Computed values

Formula & Symmetry & Case & Functional & Result \\
\hline
PBr7(011) surface & Pnma & Br termination above 2 Br, from the bulk band edges & r2SCAN+rVV10 & ionization potential (IP) 6.88 eV \\
AgAsTeO6 & P-31c & Te monovacancy, in equilibrium with the phases into which the crystal would decompose & r2SCAN with HSE06 band edges & defect formation energy ΔHD,q (q = 0, EF = EV) 7.22 eV; defect formation energy ΔHD,q (q = -1, EF = EV) 8.20 eV; defect formation energy ΔHD,q (q = -3, EF = EV) 10.33 eV \\